At the rev-vdW-DF2//r2SCAN+rVV10 level, the removal of one surface atom as AlO(g) on O/RuAl(110) with 16.0 O atoms nm⁻² adsorbed on the originally clean surface (in-plane supercell area: 1.00 nm2) (remark: not checked against measurements; a rebuilt layer, which a real surface needn't reach; an upper bound; r2SCAN+rVV10's magnetism here may be an artefact) shows an energy of removal at the most favourable site found, using surface ligands where any are needed of 6.94 eV.
According to transition-state theory with Eckart tunneling on r2SCAN-D4//ωB97X-D3(BJ), the gas-phase reaction Al(CH3CH(CH3)O)(CH3)2 + Si(NH2)(OSiH3)3 → Al(NHSi(OSiH3)3)(CH3CH(CH3)O)(CH3) + CH4 (second reactant: a molecular model of an amino group on oxide; surface modeled: silicon oxynitride) (remark: not checked against measurements; overstated, as the saddle lies below the reactants) has a log₁₀ of the rate coefficient in cm³ molecule⁻¹ s⁻¹ at 100 °C in the high-pressure limit of -16.8, a log₁₀ of the rate coefficient in cm³ molecule⁻¹ s⁻¹ at 200 °C in the high-pressure limit of -17.2, a log₁₀ of the rate coefficient in cm³ molecule⁻¹ s⁻¹ at 300 °C in the high-pressure limit of -17.4 and a log₁₀ of the rate coefficient in cm³ molecule⁻¹ s⁻¹ at 400 °C in the high-pressure limit of -17.5.